Calculated properties

Within PBEsol, Mn diffusion along the fcc-Cu (001) Σ5 twist grain boundary (remark: the same calculation in r2SCAN missed its lab check; may depend on the cell's width) is found to have a migration energy of the Mn–vacancy pair on Cu sites along [1̄30] of 0.37 eV, an Em of the Mn interstitial/interstitialcy along [310] of 0.62 eV and an Em of the Mn interstitial/interstitialcy along [1̄30] of 0.63 eV.